Simulation summary

According to r²SCAN, Gd$_{3}$SbO$_{3}$ (No. 12) (20 GPa) (remark: not the ground state) has a net magnetization of 3.00 μ_B/atom.
At the PET-OMat-S (machine-learned potential) level, GeSe$_{2}$ (No. 122) (+0.8% (001) biaxial strain) shows a mean atomic volume of 30.2 Å³/atom.